First-principles data

1. Ga₃N₂As (100) surface (space group I-4m2), 5.3 Å film: DFT-PBE electron work function 4.16 eV
2. Ta2Si (space group I4/mcm), (101) surface, 5.8 Å film: DFT-PBE mean density of states in a window of roughly ±0.2 eV centred on EF 0.824 states/eV per atom
3. GaAl4P5 (space group I-4): DFT-PBE (remark: doubtful) average electron effective mass 0.34 m_e
4. TiMoN (space group I-4m2), (100) surface, 6.3 Å film: optB88-vdW electron work function 3.93 eV
5. GaAl₂P₃ (space group Imm2): MACE-MPA-0+D3(BJ) (machine-learned potential) average volume per atom 20.2 Å3/atom
6. bromargyrite (silver monobromide), (001) facet, 8.8 Å film: HSE06@PBE electron affinity 4.25 eV; vs observed: AgBr (Fm-3m): electron affinity = 3.5 eV (approximate value)
7. MnFe₂Ni₃ (110) surface (space group Pmmm), 8.1 Å film: DFT-PBE mean density of states in a window of roughly ±0.2 eV centred on EF 0.811 states/eV per atom, spin polarization near the Fermi level -45.25 %, maximum local spin moment 3.739 μB
8. ScS (scandium monosulphide), (110)-oriented film, about 9 Å thick, with Pb for the outermost Sc: DFT-PBEsol electron work function 3.11 eV
9. HfTi₂N₃ (space group P-3m1): SevenNet-l3i5 (machine-learned potential) G_VRH 131.0 GPa, E_VRH 337.8 GPa, elastic constant C11 422.6 GPa, elastic constant C12 178.4 GPa, elastic constant C13 193.5 GPa, elastic constant C33 430.6 GPa
10. tetragonal zirconium(IV) oxide (100) surface, 7.2 Å film: DFT-PBE electron affinity 2.47 eV; vs observed: ZrO2 (phase not stated): electron affinity = 2.07 eV
11. CaAu2Cd (space group Fm-3m), (110) surface, 4.9 Å film: PET-MAD-S 1.6 (machine-learned potential) E_surf 0.70 J/m²
12. CdHgZn₂S₄ (space group P3m1): RPBE calculated widest band gap in the vicinity of the Fermi level 0.912 eV, calculated energy of the lowest unoccupied state relative to the highest occupied state 0.912 eV
13. Ga₂AlAs₃ (space group Imm2): BLYP+D3(BJ) (remark: doubtful: it includes the strain energy of another functional's geometry) formation energy -0.45 eV per atom
14. InGaAlAs₃ (11-20) surface (space group P3m1), 6.2 Å film: hybrid DFT (HSE06) calculated direct band gap 1.276 eV
15. ZrSiS (zirconium silicon sulfide) (space group P4/nmm), (100) facet, 8.8 Å film: DFT (LDA) electron work function 4.69 eV
16. PtSeTe (space group P3m1): vdW-DF2 mean density of states in a window of roughly ±0.4 eV centred on EF 0.310 states/eV per atom
17. NiPt₃Si₄ (space group I4mm), neutral vacancy on the silicon sublattice (VSi) (next to 1 Ni and 5 Pt), 32-atom cell, from the pure elements: DFT-PBE formation energy E_f 0.72 eV
18. InBiBr₆, 2D form: DFT-PBE ionization energy 7.20 eV
19. CoAgAl₂ (110) surface (space group P4/mmm), 4.0 Å film: DFT (LDA) mean density of states in a window of roughly ±0.2 eV centred on EF 0.725 states/eV per atom, maximum local spin moment 0.133 μB
20. rutile iridium(IV) oxide (110) surface, 6.4 Å film: DFT-PBE mean density of states in a window of roughly ±0.2 eV centred on EF 0.671 states/eV per atom
21. CdI₂ (cadmium diiodide), 2D form, under +2.25% of biaxial strain in its plane: DFT-PBEsol unit cell dimension a 4.316 Å, vertical distance between the top and bottom atoms 3.329 Å
22. HfTiGe₂O₈ (space group Immm): PET-OMat-S (machine-learned potential) mixing energy relative to HfGeO₄ and TiGeO₄ in the Cmmm structure 3.722 meV per atom
23. YSi₂ (yttrium disilicide) (space group P6/mmm), neutral interstitial carbon atom (Cᵢ), 24-atom cell: PW91 mean density of states in a window of roughly ±0.4 eV centred on EF 0.463 states/eV per atom
24. LiNi2Sn (space group Fm-3m), (110) surface, 6.4 Å film: DFT-PBE ⟨dNN⟩ 2.484 Å, separation of the film's two opposite outermost atomic planes 4.622 Å, shortest nearest-neighbor distance 2.317 Å
25. W₄SeTe₇ (space group Pm), 2D form, 1 layer: optB86b-vdW electron work function 4.49 eV
26. rutile titanium(IV) oxide (space group P4₂/mnm), chlorine replacing oxygen (ClO), 1 in 16: SevenNet-0 (machine-learned potential) ΔE_sub 2.52 eV
27. 9R-zinc monosulfide (11-20) surface (space group R3m), 7.5 Å film: revTPSS (remark: doubtful: it includes the strain energy of another functional's geometry) E_surf 0.39 J/m²
28. AlBN₂ (11-20) surface (space group P3m1), 4.3 Å film: hybrid DFT (HSE06) ionization energy 5.73 eV
29. MoP₂ (molybdenum diphosphide) (space group C2/m), (100) facet, 7.4 Å film: DFT-PBEsol ⟨dNN⟩ 2.400 Å, separation of the film's two opposite outermost atomic planes 5.583 Å, shortest nearest-neighbor distance 2.266 Å
30. Ga₂AsN (space group P-4m2), antimony replacing nitrogen (SbN), 1 in 8: DFT-PBEsol calculated energy of the lowest unoccupied state relative to the highest occupied state 0.000 eV
31. Zn₅S₄Se (space group R3m), indium replacing zinc (InZn) (site 4 of 5), 1 in 20: DFT-PBEsol (remark: doubtful: the moment doesn't fit the electron count, so bands are partly filled on this k-mesh) total spin moment per cell 0.556 μB, maximum local spin moment 0.119 μB
32. MgCdZnO₃ (100) surface (space group P2₁/m), 16.4 Å film: BLYP (remark: doubtful: it includes the strain energy of another functional's geometry) E_surf 1.54 J/m²